When O interstitial in amorphous InGaZnO4 (cooling rate 3 K/ps) (at a site where it rests at charge 0 as a peroxide ion, with O bonded to In at 2.19 Å, In at 2.22 Å, Zn at 2.26 Å, and O bonded to Ga at 2.10 Å, Zn at 2.11 Å) is calculated with DD-PBE0 (remark: a learned potential made the glass; not checked against measurements, and a related check on crystals missed; one site in one model), the Ec − ε(0/2-) is 1.49 eV and the ε(0/2-) − Ev is 2.18 eV.